{"compound": "Ca2IrRhZn4", "space_group": "Amm2", "method": "OFR2", "mean density of states in a window of roughly ±0.4 eV centred on EF [states/eV per atom]": 0.436}
{"compound": "Zr2RhNiCu2In2", "space_group": "P-4m2", "system": "neutral Zr vacancy, 32-atom cell, from the pure elements", "method": "r2SCAN+rVV10", "formation energy [eV]": 1.96}
{"compound": "sodium nickel oxide", "space_group": "Pmmn", "system": "(100) surface plane, film thickness 4.2 Å", "method": "PET-OMat-S (machine-learned potential)", "E_surf [J/m2]": 1.53}
{"compound": "Ba3Hf2InO9", "space_group": "P-3m1", "system": "Ca at the Ba position (site 1 of 2), 1 out of 6", "method": "rev-vdW-DF2", "remark": "doubtful: it includes the strain energy of another functional's geometry", "substitution energy [eV]": 0.73}
{"compound": "MnFe5CoNi", "space_group": "Immm", "system": "neutral Ni vacancy, 32-atom supercell", "method": "optPBE-vdW", "mean density of states in a window of roughly ±0.4 eV centred on EF [states/eV per atom]": 1.143, "spin polarization ratio near the Fermi energy [%]": -2.88, "total magnetization of the cell [Bohr magnetons]": 66.76, "maximum local spin moment [Bohr magnetons]": 2.555}
{"compound": "Al4GaB5P8As2", "space_group": "Cm", "method": "r2SCAN meta-GGA", "enthalpy of formation [eV per atom]": -0.25}
{"compound": "Li2CrO2F", "space_group": "P-3m1", "system": "neutral O self-interstitial, 24-atom supercell", "method": "WC", "remark": "not the ground state", "total magnetization of the cell [Bohr magnetons]": 12, "maximum local spin moment [Bohr magnetons]": 2.305}
{"compound": "Mg3ZnSe3Te", "space_group": "Pmm2", "method": "DFT (PBEsol)", "volume [Å³/atom]": 26.7}